DFT results

Within PBEsol ΔSCF on r²SCAN+rVV10 geometries, a C atom (in C12H29N3Ta; bonded to 3 H and C; one of 7 alike) of the adsorbed product of the step O-H* + Ta(NtBu)(NEt2)3 → O-Ta(NtBu)(NEt2)2* + HNEt2 on hydroxylated m-HfO₂(1̄11) with terminal and bridging OH coverages of 2.3 and 2.3 nm⁻² (coverage 0.76 × 10¹⁴ cm⁻²) (remark: not checked against measurements; the product may have lower forms) is found to have a core-level C 1s binding-energy shift (relative to C bonded to 3 H and C in gaseous Ta(NtBu)(NEt2)3, C-C 1.53 Å) of 0.16 eV. A C atom (in C11H24N3Zr; bonded to 3 H and N; C-N 1.47 Å; one of 4 alike) of reacted ZrCp(NMe2)3 (turned into C11H24N3Zr (with H from the slab, on O)) on amorphous SiO₂ with 4.1 OH groups/nm² (coverage 0.69 × 10¹⁴ cm⁻²) was studied in r²SCAN ΔSCF on r²SCAN+rVV10 geometries (remark: not checked against measurements; one small patch, and a learned potential made the glass; the surface is metastable, as it has a lower form; other products may be lower), where its C 1s binding energy shift with respect to C bound to 3 H and one N in gas-phase CpZr(NMe2)3 equals -0.04 eV and its initial-state part of the C 1s shift (relative to C bonded to 3 H and N in gaseous ZrCp(NMe2)3) equals 0.62 eV.